DFT results

Cu3AmS3 (P-31m)
functional: HSE
theoretical E_gap: 0.41 eV

K2ScPuS4 (P2/m)
functional: HSE
theoretical E_gap: 2.25 eV

Zr6CoP2 (P-62m)
functional: r²SCAN
theoretical E_gap: 0.00 eV

BaAg2S2 (I4/mmm)
functional: HSE
theoretical E_gap: 1.92 eV

Fr2RbAgF6 (Fm-3m)
functional: HSE
theoretical E_gap: 3.10 eV

AgInGeS4 (I-4)
functional: HSE
theoretical E_gap: 2.76 eV

BaBiSb (P3m1)
functional: r2SCAN+rVV10
theoretical E_gap: 0.00 eV

La2ZnCrO6 (P-1)
functional: r2SCAN+U
theoretical E_gap: 0.93 eV

HfPt8Cu2 (C2/m)
functional: r²SCAN
theoretical E_gap: 0.00 eV

K3SiSe3 (C2/m)
functional: r2SCAN+rVV10
theoretical E_gap: 3.19 eV

Nd2Zn6Ge3 (P-62m)
functional: r²SCAN
remark: 4f levels left out
theoretical E_gap: 0.00 eV

RbAuSb (Imma)
functional: HSE
theoretical E_gap: 0.00 eV

La2ReO5 (I4/m)
functional: HSE
theoretical E_gap: 2.13 eV

rock salt EuTe
functional: HSE
theoretical E_gap: 0.75 eV
expt.: band gap 2.0 eV (NaCl type, 4f to 5d(t2g) conduction band)

Na3SF (Pnma)
functional: HSE
theoretical E_gap: 3.65 eV

SrYRu2Si2 (P4mm)
functional: r²SCAN
theoretical E_gap: 0.00 eV

RaCuScS3 (Cmcm)
functional: HSE
theoretical E_gap: 1.81 eV

Mn2PdS4 (C2/m)
functional: HSE
theoretical E_gap: 0.00 eV

Nb3Ru4In (R-3m)
functional: r²SCAN
theoretical E_gap: 0.00 eV

La2Ru2GeSi (P4mm)
functional: HSE
theoretical E_gap: 0.00 eV

Na2HgPb (F-43m)
functional: HSE
theoretical E_gap: 0.00 eV

Ag3Mg2SbO6 (P3_112)
functional: GW (G0W0 from r2SCAN)
theoretical E_gap: 2.60 eV

MgTl2Po2 (Ibam)
functional: r2SCAN+rVV10
theoretical E_gap: 1.12 eV

HfRhP (P2_1/m)
functional: r²SCAN
theoretical E_gap: 0.00 eV

AgCo2F6 (P-1)
functional: r2SCAN+U
theoretical E_gap: 0.20 eV

Ta2V4Co3C3 (C2/c)
functional: r²SCAN
theoretical E_gap: 0.00 eV

La2CoRhO6 (P2_1/c)
functional: HSE
theoretical E_gap: 1.08 eV

Li3NdSe3 (R-3)
functional: r²SCAN
remark: 4f levels left out
theoretical E_gap: 2.76 eV

FrAl(SO4)2 (P-3)
functional: r²SCAN
theoretical E_gap: 6.28 eV

C20H6F10N2 (P-1)
functional: HSE
theoretical E_gap: 2.53 eV

RbF·H2O (Pnma)
functional: HSE
theoretical E_gap: 7.50 eV

Er2Au5F21 (P-1)
functional: HSE
remark: 4f levels left out
theoretical E_gap: 3.99 eV